Simulation summary

compound & space group & method & result \\
\hline
BiIn$_2$CrO$_6$ & R3, No. 146 & r²SCAN+U & valence-band separation E$_{v1}$ − E$_{v2}$ within the VBM spin channel 0.12 eV \\
Li$_2$AgF$_6$ & P4$_2$/mnm, No. 136 & r²SCAN & valence-band separation E$_{v1}$ − E$_{v2}$ within the VBM spin channel 0.00 eV \\
TlCuScF$_6$ & C2, No. 5 & r²SCAN & valence-band separation E$_{v1}$ − E$_{v2}$ within the VBM spin channel 0.68 eV; separation of the valence-band edges of the two spin channels 0.51 eV \\
Co$_3$Sn(PO$_4$)$_4$ & Pm, No. 6 & r²SCAN+U & valence-band separation E$_{v1}$ − E$_{v2}$ within the VBM spin channel 0.33 eV \\
Ba$_3$U$_2$P$_2$O$_5$ & I4/mmm, No. 139 & r²SCAN & valence-band separation E$_{v1}$ − E$_{v2}$ within the VBM spin channel 0.00 eV \\
BiCuIO$_6$ & C2/c, No. 15 & r²SCAN & valence-band separation E$_{v1}$ − E$_{v2}$ within the VBM spin channel 0.35 eV \\
KFe2S3 & Cmcm & r²SCAN & valence-band separation E$_{v1}$ − E$_{v2}$ within the VBM spin channel 0.00 eV \\
PbOsF$_7$ & P$\bar{1}$, No. 2 & r²SCAN+rVV10 & valence-band separation E$_{v1}$ − E$_{v2}$ within the VBM spin channel 0.00 eV \\
hexagonal Gd$_2$O$_2$S & P$\bar{3}$m1, No. 164 & r²SCAN & valence-band separation E$_{v1}$ − E$_{v2}$ within the VBM spin channel 0.00 eV \\
TlMnCl$_3$ & Pnma, No. 62 & r²SCAN+U+rVV10 & valence-band separation E$_{v1}$ − E$_{v2}$ within the VBM spin channel 0.02 eV \\
AlCrF$_6$ & Fm$\bar{3}$m, No. 225 & r²SCAN+U & valence-band separation E$_{v1}$ − E$_{v2}$ within the VBM spin channel 0.13 eV \\
Ba2YCo2F11 & P32 & r²SCAN+U & valence-band separation E$_{v1}$ − E$_{v2}$ within the VBM spin channel 0.00 eV; separation of the valence-band edges of the two spin channels 0.15 eV \\